Computed values

We ran HISS on N replacing O, plus added F, near the interface of an amorphous HfO<sub>2</sub> layer on amorphous In<sub>2</sub>O<sub>3</sub> (in the amorphous In<sub>2</sub>O<sub>3</sub>, 5.5 Å away from interface 1) (remark: one site in one model; shallow levels aren't counted; includes a wider rearrangement of the stack; its depth differs with its charge) and found that its stable charge with the Fermi level at the VBM of amorphous In2O3 is 6 e and its stable charge with the Fermi level at the CBM of amorphous In2O3 is 4 e.